Within r2SCAN+rVV10 on rescaled r2SCAN geometries, the bound vacancy–boron pair in elemental tantalum [No. 229] (vacancies in thermal equilibrium, B2H6 and H2 partial pressures of 1 bar each, neglecting compound formation) (remark: not checked against measurements) is found to have a log₁₀ solubility of B (B/host atomic ratio) at 100 °C of -15.4 and a log₁₀ solubility of B (B/host atomic ratio) at 400 °C of -5.4.